Computed values

Within r²SCAN, the LaCa5N4 (100) surface in C2/m (t_film = 22.7 Å) is found to have a mean distance to the nearest neighbour of 2.425 Å, a distance between the film's outermost nuclei of 20.27 Å and a shortest distance between two atoms of 2.368 Å.